At the BEEF-vdW against the same mixture level, ZrZnAl₂ [P4/mmm, no. 123] (compare: mixture) shows a BEEF-vdW decomposition energy ΔEd (compound minus competing-phase mixture) of -8 meV/atom.

According to r²SCAN, NaCrFeP₂ [P4/nmm, no. 129] has a maximum on-site magnetic moment of 2.60 Bohr magnetons, a magnetisation μ0M of 0.00 T, an absolute DOS spin polarization at EF of 0.0 % and an energy of the lowest non-ferromagnetic order relative to the ferromagnetic state of -98 meV per magnetic atom.